| Formula | System | Functional | Remark | Transition-state energy referenced to the reactants at infinite separation [eV] |
|---|---|---|---|---|
| bare Cu(110) | reaction MoCl5 → MoCl5* (between the inhibitors) at a full inhibitor layer of butanethiol (bound by BuSH → C4H9S* + ½ H2; 5.6 per nm²), less one molecule per cell,, 1.08 nm² cell | optB88-vdW//r2SCAN+rVV10 | not checked against measurements; the inhibitors move aside, over an unknown barrier; the top may be a constrained point on the way into the layer | -0.99 |